Simulation summary

Cd3ZnO4 [Cmmm] was studied in DFT (r2SCAN), where its heat of formation equals -1.29 eV/atom.

Ag4Nb [I4/m, tetragonal] was studied in DFT (r2SCAN), where its heat of formation equals 0.34 eV/atom.

Within revTPSS, AuSbTe [C2/c, monoclinic] (remark: doubtful: it includes the strain energy of another functional's geometry) is found to have a heat of formation of -0.06 eV/atom.

Al5In2As4P3 [R3m, rhombohedral] was studied in optB88-vdW (remark: doubtful: it includes the strain energy of another functional's geometry), where its heat of formation equals -0.49 eV/atom.

Within DFT (r2SCAN), Al2BP3 [Imm2] is found to have a heat of formation of -0.49 eV/atom.

Within DFT (r2SCAN), PdB4 [R-3m, rhombohedral] is found to have a heat of formation of 0.11 eV/atom.

Within PET-OMat-S (machine-learned potential), Au5Mn [Cmmm, orthorhombic] is found to have a heat of formation of -0.07 eV/atom.

Within r²SCAN+rVV10+SOC, TlKRb2I4 [P2/m, monoclinic] is found to have a heat of formation of -1.63 eV/atom.

Ge3Si6C [Cm, monoclinic] was studied in BEEF-vdW, where its heat of formation equals 0.20 eV/atom.

Within SevenNet-0 (machine-learned potential), K2Ba2GaBO6 [Cm] is found to have a heat of formation of -2.22 eV/atom.

Within DFT (r2SCAN), Cd2K3Cl7 [I4/mmm, tetragonal] is found to have a heat of formation of -1.80 eV/atom.

Within PET-MAD-S 1.6 (machine-learned potential), AlInF4 [C2/c] is found to have a heat of formation of -3.20 eV/atom.

Within hybrid DFT (HSE06), HfSn2O4 [P42/mbc, tetragonal] is found to have a heat of formation of -2.21 eV/atom.

Within hybrid DFT (HSE06), ScGe2SbSe5 [P3m1, trigonal] (remark: doubtful: it includes the strain energy of another functional's geometry) is found to have a heat of formation of -0.63 eV/atom.

Au3Mo2Mg [P4/mmm, tetragonal] was studied in optB88-vdW (remark: doubtful: it includes the strain energy of another functional's geometry), where its heat of formation equals 0.03 eV/atom.

Sr4As2HBr [R-3m, rhombohedral] was studied in DFT (r2SCAN), where its heat of formation equals -1.44 eV/atom.

Within DFT-PBEsol, AlSc5N6 [Cmmm, orthorhombic] is found to have a heat of formation of -1.88 eV/atom.

Within hybrid DFT (HSE06), Ru2Ta2CN3 [Pmm2, orthorhombic] (remark: doubtful: it includes the strain energy of another functional's geometry) is found to have a heat of formation of -0.27 eV/atom.

Within DFT-PBEsol, Zn5Be2S4Se3 [R3m, rhombohedral] is found to have a heat of formation of -0.78 eV/atom.

Within DFT (r2SCAN), InSiCN [P3m1, trigonal] is found to have a heat of formation of -0.20 eV/atom.

NiCu2Al3 [Imma, orthorhombic] was studied in DFT-PBEsol, where its heat of formation equals -0.29 eV/atom.

Within DFT-PBEsol, AlTaTiC [P-6m2, hexagonal] is found to have a heat of formation of -0.72 eV/atom.

Zn2Ga2O5 [R3m] was studied in hybrid DFT (HSE06) (remark: doubtful: it includes the strain energy of another functional's geometry), where its heat of formation equals -1.72 eV/atom.

Within DFT-PBEsol, Rh3Sc2Ca [P4/mmm, tetragonal] is found to have a heat of formation of -0.77 eV/atom.